Relaxed structures from a DFT study of Mg on Si's site at the Si core of the Lomer edge dislocation in SiC (F-43m)

They can include metastable forms and reference structures, such as a clean host or a free molecule. Learned potentials proposed many of the starting structures, and made any amorphous part.

The defect in the dipole's cell (C280MgSi279, net moment 2 μB), relaxed in r2SCAN:
560
Lattice="15.3561 -15.482 -1.5404 15.3562 15.482 1.5401 0 0 12.3218" pbc="T T T"
Si 15.303 -13.826 0
C 13.91 -12.654 0.001
C 16.959 -12.729 0.001
Si 15.745 -9.399 0
Si 18.83 -9.446 0.003
Si 12.736 -9.319 0.001
Si 9.728 -9.206 0.001
C 20.437 -8.364 -0.002
C 14.275 -8.264 0.001
C 17.314 -8.308 0
C 8.188 -8.193 0.001
C 11.269 -8.205 0.001
Si 6.646 -5.16 0.001
Si 9.726 -5.158 0
Si 12.732 -5.067 0
Si 15.731 -4.989 0
Si 18.821 -4.952 0
Si 21.966 -4.884 0
Si 25.119 -4.883 0.001
C 8.185 -4.174 0
C 5.172 -4.062 0.002
C 11.193 -4.051 -0.001
C 14.164 -3.904 0
C 17.216 -3.862 0
C 20.339 -3.794 0.001
C 26.744 -3.793 0.001
C 23.541 -3.696 0.001
Si 7.015 -1.05 -0.009
Si 9.333 -1.012 -0.007
Si 4.13 -0.704 0.017
Si 12.2 -0.667 0
Si 1.102 -0.592 0.002
Si 15.254 -0.581 0.001
Si 18.357 -0.517 0.001
Si 28.72 -0.52 0.001
Si 21.55 -0.366 0.001
Si 25.531 -0.367 0.001
C 5.779 0.264 0.14
C 15.06 -14.91 1.541
Si 14.07 -11.565 1.541
Si 17.119 -11.635 1.541
C 18.756 -10.563 1.542
C 15.661 -10.491 1.541
C 12.675 -10.374 1.541
Si 8.188 -7.181 1.541
Si 11.272 -7.184 1.541
Si 14.285 -7.194 1.541
Si 17.325 -7.195 1.541
Si 20.438 -7.211 1.54
Si 23.544 -7.212 1.54
C 6.641 -6.174 1.541
C 9.733 -6.172 1.541
C 12.776 -6.114 1.54
C 15.787 -6.083 1.54
C 18.868 -6.08 1.54
C 21.988 -6.04 1.541
Si 8.191 -3.171 1.537
Si 5.237 -3.022 1.542
Si 11.121 -3.005 1.537
Si 14.041 -2.819 1.54
Si 17.097 -2.76 1.541
Si 20.256 -2.669 1.541
Si 26.825 -2.669 1.541
Si 23.541 -2.54 1.541
C 6.764 -2.056 1.55
C 9.597 -2.033 1.533
C 12.446 -1.753 1.54
C 15.467 -1.671 1.541
C 18.561 -1.614 1.541
C 28.519 -1.615 1.541
C 21.771 -1.482 1.541
C 25.311 -1.483 1.541
Si 6.198 1.428 1.55
Si 10.152 1.44 1.538
Si 3.029 1.585 1.539
Si 13.335 1.599 1.54
Si 16.422 1.661 1.541
Si 19.441 1.757 1.541
Si 27.643 1.756 1.541
Si 22.254 2.084 1.541
Si 24.831 2.084 1.541
C 8.217 2.411 1.531
C 11.608 2.66 1.541
C 14.771 2.758 1.541
C 17.819 2.83 1.541
C 20.702 3.048 1.541
C 26.384 3.048 1.541
C 23.543 3.321 1.541
Si 6.632 5.929 1.534
Si 9.774 5.959 1.547
Si 12.913 6.045 1.543
Si 15.988 6.086 1.542
Si 18.996 6.163 1.541
Si 22.003 6.276 1.541
C 8.193 7.106 1.54
C 11.312 7.141 1.548
C 14.424 7.181 1.543
C 17.458 7.219 1.542
C 20.463 7.276 1.541
Si 18.99 10.407 1.542
Si 12.908 10.533 1.542
Si 15.993 10.489 1.542
C 14.51 11.619 1.542
C 17.557 11.568 1.542
C 3.899 -1.784 1.555
C 4.763 2.653 1.55
Si 15.308 -13.824 3.081
C 13.913 -12.654 3.081
C 16.964 -12.728 3.081
Si 15.745 -9.397 3.081
Si 18.825 -9.444 3.081
Si 12.736 -9.318 3.081
Si 9.728 -9.206 3.081
C 20.433 -8.359 3.081
C 14.274 -8.263 3.081
C 17.312 -8.306 3.081
C 8.188 -8.193 3.081
C 11.269 -8.205 3.081
Si 6.649 -5.16 3.081
Si 9.727 -5.157 3.08
Si 12.733 -5.066 3.08
Si 15.731 -4.989 3.081
Si 18.822 -4.953 3.081
Si 21.965 -4.884 3.081
Si 25.118 -4.882 3.081
C 8.186 -4.171 3.08
C 5.175 -4.061 3.083
C 11.194 -4.05 3.079
C 14.164 -3.905 3.081
C 17.216 -3.863 3.081
C 20.339 -3.794 3.081
C 26.744 -3.793 3.081
C 23.541 -3.696 3.081
Si 7.035 -1.037 3.083
Si 9.337 -1.03 3.08
Si 4.162 -0.689 3.083
Si 12.201 -0.674 3.081
Si 1.115 -0.589 3.081
Si 15.253 -0.583 3.081
Si 18.356 -0.517 3.081
Si 28.725 -0.519 3.081
Si 21.55 -0.366 3.081
Si 25.533 -0.367 3.081
C 5.884 0.37 3.097
C 10.483 0.38 3.081
C 2.789 0.508 3.082
C 13.581 0.516 3.081
C 16.668 0.575 3.081
C 19.762 0.672 3.081
C 27.322 0.671 3.081
C 22.724 1.067 3.081
C 24.36 1.067 3.081
Si 8.195 3.575 3.076
Si 4.904 3.762 3.085
Si 11.474 3.763 3.081
Si 14.612 3.851 3.081
Si 17.66 3.918 3.081
Si 20.61 4.1 3.081
Si 26.477 4.1 3.081
Si 23.543 4.287 3.081
C 6.598 4.776 3.08
C 9.786 4.785 3.082
C 12.977 4.923 3.082
C 16.071 4.993 3.081
C 19.056 5.108 3.081
C 22.014 5.27 3.081
C 25.073 5.27 3.081
Si 11.301 8.282 3.084
Si 14.407 8.289 3.083
Si 17.443 8.285 3.082
Si 20.459 8.296 3.082
C 9.742 9.444 3.082
C 12.865 9.409 3.084
C 15.942 9.398 3.082
C 18.952 9.363 3.082
Si 17.671 12.646 3.088
Si 14.625 12.719 3.082
C 16.252 13.804 3.083
C 15.06 -14.91 4.621
Si 14.07 -11.565 4.621
Si 17.119 -11.635 4.622
C 18.756 -10.563 4.62
C 15.661 -10.491 4.621
C 12.675 -10.374 4.621
Si 8.188 -7.181 4.621
Si 11.272 -7.183 4.621
Si 14.285 -7.194 4.622
Si 17.325 -7.195 4.622
Si 20.438 -7.211 4.623
Si 23.544 -7.212 4.622
C 6.642 -6.173 4.621
C 9.733 -6.171 4.621
C 12.775 -6.113 4.621
C 15.787 -6.083 4.622
C 18.868 -6.081 4.622
C 21.988 -6.04 4.622
Si 8.188 -3.169 4.622
Si 5.246 -3.018 4.622
Si 11.124 -3.01 4.622
Si 14.042 -2.82 4.622
Si 17.098 -2.76 4.622
Si 20.256 -2.669 4.622
Si 26.827 -2.669 4.621
Si 23.541 -2.54 4.621
C 6.767 -2.048 4.622
C 9.601 -2.041 4.622
C 3.92 -1.767 4.622
C 12.447 -1.755 4.622
C 15.467 -1.671 4.621
C 18.56 -1.614 4.621
C 28.523 -1.614 4.621
C 21.771 -1.482 4.621
C 25.312 -1.482 4.621
Si 6.233 1.443 4.622
Si 10.147 1.437 4.622
Si 3.042 1.593 4.622
Si 13.332 1.599 4.622
Si 16.42 1.662 4.621
Si 19.44 1.757 4.621
Si 27.645 1.757 4.621
Si 22.254 2.084 4.621
Si 24.832 2.084 4.621
C 8.189 2.409 4.622
C 4.775 2.655 4.622
C 11.601 2.657 4.622
C 14.767 2.758 4.621
C 17.818 2.83 4.621
C 20.702 3.048 4.621
C 26.385 3.048 4.621
C 23.543 3.321 4.621
Si 6.625 5.94 4.622
Si 9.757 5.944 4.622
Si 12.906 6.04 4.621
Si 15.985 6.085 4.621
Si 18.995 6.163 4.622
Si 22.003 6.275 4.621
C 8.188 7.106 4.622
C 11.302 7.13 4.622
C 14.419 7.177 4.621
C 17.456 7.217 4.622
C 20.462 7.276 4.622
Si 18.992 10.407 4.622
Si 12.909 10.534 4.622
Si 15.993 10.488 4.623
C 14.512 11.62 4.622
C 17.557 11.565 4.625
C 5.884 0.37 6.146
Si 15.303 -13.826 6.162
C 13.91 -12.654 6.162
C 16.959 -12.729 6.161
Si 15.745 -9.398 6.162
Si 18.83 -9.446 6.159
Si 12.736 -9.318 6.161
Si 9.729 -9.206 6.162
C 20.437 -8.364 6.165
C 14.275 -8.263 6.162
C 17.314 -8.308 6.162
C 8.188 -8.193 6.162
C 11.269 -8.205 6.161
Si 6.649 -5.16 6.162
Si 9.727 -5.157 6.163
Si 12.733 -5.067 6.163
Si 15.731 -4.989 6.162
Si 18.822 -4.952 6.162
Si 21.966 -4.884 6.162
Si 25.119 -4.883 6.161
C 8.187 -4.171 6.162
C 5.175 -4.061 6.16
C 11.194 -4.05 6.164
C 14.164 -3.905 6.162
C 17.216 -3.863 6.162
C 20.34 -3.794 6.162
C 26.744 -3.793 6.161
C 23.542 -3.696 6.162
Si 7.035 -1.037 6.16
Si 9.337 -1.03 6.163
Si 4.162 -0.689 6.16
Si 12.201 -0.674 6.162
Si 1.115 -0.59 6.162
Si 15.253 -0.583 6.162
Si 18.356 -0.517 6.162
Si 28.725 -0.519 6.162
Si 21.55 -0.366 6.162
Si 25.533 -0.367 6.162
C 10.483 0.38 6.162
C 2.789 0.508 6.161
C 13.581 0.516 6.162
C 16.668 0.575 6.162
C 19.762 0.672 6.162
C 27.322 0.671 6.161
C 22.724 1.067 6.162
C 24.36 1.067 6.162
Si 8.195 3.575 6.167
Si 4.904 3.762 6.158
Si 11.474 3.763 6.162
Si 14.612 3.851 6.162
Si 17.66 3.918 6.162
Si 20.61 4.1 6.162
Si 26.477 4.1 6.162
Si 23.544 4.287 6.162
C 6.598 4.776 6.163
C 9.786 4.785 6.162
C 12.977 4.923 6.161
C 16.071 4.993 6.162
C 19.056 5.108 6.162
C 22.014 5.27 6.162
C 25.073 5.27 6.162
Si 11.301 8.282 6.159
Si 14.406 8.288 6.161
Si 17.443 8.285 6.161
Si 20.46 8.296 6.162
C 9.742 9.444 6.161
C 12.865 9.409 6.16
C 15.941 9.395 6.161
C 18.953 9.362 6.161
Si 14.629 12.72 6.162
Si 17.681 12.652 6.162
C 16.26 13.807 6.162
C 15.047 -14.913 7.701
Si 14.068 -11.566 7.702
Si 17.114 -11.642 7.705
C 18.756 -10.568 7.702
C 15.66 -10.491 7.702
C 12.674 -10.373 7.702
Si 8.188 -7.181 7.702
Si 11.272 -7.184 7.702
Si 14.286 -7.194 7.702
Si 17.326 -7.196 7.702
Si 20.438 -7.212 7.703
Si 23.547 -7.213 7.702
C 6.641 -6.174 7.702
C 9.734 -6.172 7.702
C 12.776 -6.115 7.703
C 15.788 -6.083 7.702
C 18.869 -6.08 7.702
C 21.989 -6.041 7.702
Si 8.191 -3.171 7.706
Si 5.237 -3.022 7.702
Si 11.121 -3.005 7.705
Si 14.041 -2.819 7.702
Si 17.097 -2.76 7.702
Si 20.256 -2.669 7.702
Si 26.825 -2.67 7.701
Si 23.541 -2.54 7.702
C 6.764 -2.057 7.693
C 9.597 -2.033 7.71
C 3.899 -1.784 7.688
C 12.446 -1.753 7.703
C 15.467 -1.67 7.702
C 18.561 -1.613 7.702
C 28.519 -1.616 7.701
C 21.771 -1.482 7.702
C 25.311 -1.483 7.702
Si 6.197 1.427 7.694
Si 10.152 1.44 7.705
Si 3.029 1.585 7.704
Si 13.335 1.6 7.703
Si 16.422 1.661 7.702
Si 19.441 1.757 7.702
Si 27.643 1.756 7.702
Si 22.254 2.084 7.702
Si 24.831 2.084 7.702
C 8.217 2.411 7.713
C 4.762 2.653 7.693
C 11.608 2.66 7.702
C 14.771 2.758 7.702
C 17.819 2.83 7.702
C 20.702 3.048 7.702
C 26.384 3.048 7.702
C 23.543 3.321 7.702
Si 6.632 5.929 7.709
Si 9.774 5.959 7.696
Si 12.913 6.044 7.7
Si 15.988 6.086 7.701
Si 18.996 6.163 7.702
Si 22.004 6.275 7.702
C 8.193 7.106 7.702
C 11.312 7.141 7.695
C 14.424 7.18 7.7
C 17.458 7.218 7.701
C 20.463 7.276 7.702
Si 18.992 10.407 7.701
Si 12.909 10.533 7.701
Si 15.993 10.487 7.699
C 14.511 11.619 7.701
C 17.557 11.565 7.698
C 5.779 0.264 9.104
Si 15.292 -13.828 9.242
C 13.902 -12.654 9.242
C 16.934 -12.737 9.242
Si 15.746 -9.399 9.242
Si 18.831 -9.449 9.242
Si 12.736 -9.319 9.242
Si 9.728 -9.206 9.242
C 20.438 -8.364 9.242
C 14.275 -8.264 9.242
C 17.315 -8.31 9.242
C 8.188 -8.193 9.242
C 11.269 -8.205 9.242
Si 6.647 -5.16 9.242
Si 9.726 -5.158 9.243
Si 12.732 -5.067 9.243
Si 15.731 -4.989 9.242
Si 18.822 -4.952 9.242
Si 21.966 -4.884 9.242
Si 25.12 -4.883 9.242
C 8.186 -4.174 9.243
C 5.172 -4.062 9.241
C 11.193 -4.051 9.244
C 14.164 -3.904 9.242
C 17.216 -3.862 9.242
C 20.34 -3.794 9.242
C 26.744 -3.793 9.242
C 23.542 -3.696 9.242
Si 4.131 -0.704 9.227
Si 12.2 -0.667 9.243
Si 1.102 -0.592 9.241
Si 15.254 -0.581 9.242
Si 18.357 -0.517 9.242
Si 28.72 -0.52 9.242
Si 21.55 -0.366 9.242
Si 25.531 -0.367 9.242
C 10.491 0.391 9.249
C 2.759 0.497 9.239
C 13.587 0.517 9.243
C 16.671 0.575 9.242
C 19.764 0.671 9.242
C 27.317 0.67 9.242
C 22.724 1.067 9.242
C 24.359 1.067 9.242
Si 4.91 3.739 9.236
Si 11.501 3.771 9.243
Si 14.623 3.852 9.243
Si 17.665 3.918 9.242
Si 20.612 4.1 9.242
Si 26.476 4.1 9.242
Si 23.544 4.287 9.242
C 9.826 4.821 9.226
C 12.994 4.931 9.24
C 16.078 4.995 9.242
C 19.059 5.109 9.242
C 22.015 5.271 9.242
C 25.073 5.271 9.242
Si 11.303 8.282 9.24
Si 14.408 8.289 9.241
Si 17.444 8.285 9.242
Si 20.459 8.296 9.242
C 9.744 9.444 9.242
C 12.867 9.409 9.241
C 15.943 9.398 9.241
C 18.953 9.363 9.241
Si 17.671 12.645 9.236
Si 14.625 12.719 9.241
C 16.252 13.803 9.24
Si 7.015 -1.05 9.252
Si 9.333 -1.012 9.25
Si 8.289 3.588 9.257
C 6.619 4.754 9.254
C 15.047 -14.913 10.783
Si 14.068 -11.566 10.782
Si 17.114 -11.642 10.779
C 18.756 -10.568 10.782
C 15.66 -10.492 10.782
C 12.674 -10.374 10.782
Si 8.187 -7.181 10.783
Si 11.272 -7.185 10.782
Si 14.286 -7.195 10.782
Si 17.326 -7.196 10.782
Si 20.438 -7.212 10.781
Si 23.547 -7.213 10.782
C 6.64 -6.174 10.783
C 9.734 -6.173 10.782
C 12.776 -6.115 10.782
C 15.788 -6.083 10.782
C 18.869 -6.08 10.782
C 21.989 -6.041 10.782
Si 8.185 -3.173 10.782
Si 5.232 -3.023 10.783
Si 11.119 -3.005 10.782
Si 14.04 -2.818 10.782
Si 17.097 -2.76 10.782
Si 20.256 -2.669 10.782
Si 26.825 -2.67 10.782
Si 23.541 -2.54 10.782
C 6.756 -2.062 10.782
C 9.592 -2.035 10.782
C 3.905 -1.773 10.783
C 12.444 -1.753 10.782
C 15.466 -1.67 10.782
C 18.561 -1.613 10.782
C 28.517 -1.616 10.782
C 21.771 -1.482 10.782
C 25.31 -1.483 10.782
Mg 6.571 1.491 10.782
Si 10.19 1.499 10.783
Si 3.01 1.575 10.782
Si 13.352 1.609 10.782
Si 16.429 1.663 10.782
Si 19.443 1.757 10.782
Si 27.639 1.756 10.782
Si 22.255 2.085 10.782
Si 24.83 2.084 10.782
C 8.509 2.506 10.783
C 4.61 2.682 10.783
C 11.669 2.665 10.783
C 14.79 2.759 10.782
C 17.826 2.83 10.782
C 20.704 3.048 10.782
C 26.381 3.049 10.782
C 23.543 3.322 10.782
Si 6.633 5.929 10.782
Si 9.779 5.958 10.782
Si 12.917 6.045 10.782
Si 15.991 6.086 10.782
Si 18.997 6.164 10.782
Si 22.004 6.276 10.782
C 8.195 7.106 10.782
C 11.315 7.14 10.782
C 14.426 7.181 10.782
C 17.459 7.219 10.782
C 20.463 7.277 10.782
Si 18.99 10.407 10.782
Si 12.908 10.533 10.782
Si 15.993 10.489 10.782
C 14.51 11.619 10.782
C 17.557 11.568 10.781
C 10.491 0.391 12.316
C 2.759 0.497 12.325
C 13.587 0.517 12.322
C 16.671 0.575 12.323
C 19.764 0.671 12.323
C 27.317 0.67 12.323
C 22.723 1.067 12.322
C 24.359 1.067 12.323
Si 8.288 3.589 12.308
Si 4.91 3.739 12.329
Si 11.501 3.771 12.322
Si 14.623 3.852 12.322
Si 17.665 3.918 12.322
Si 20.612 4.1 12.323
Si 26.476 4.1 12.322
Si 23.544 4.287 12.322
C 6.619 4.755 12.311
C 9.826 4.821 12.339
C 12.994 4.931 12.325
C 16.078 4.995 12.323
C 19.059 5.109 12.323
C 22.015 5.27 12.323
C 25.073 5.271 12.323
Si 11.303 8.282 12.325
Si 14.408 8.29 12.323
Si 17.444 8.286 12.323
Si 20.459 8.296 12.323
C 9.744 9.444 12.323
C 12.867 9.409 12.324
C 15.942 9.398 12.323
C 18.952 9.363 12.323
Si 14.624 12.719 12.323
Si 17.673 12.651 12.323
C 16.249 13.803 12.323
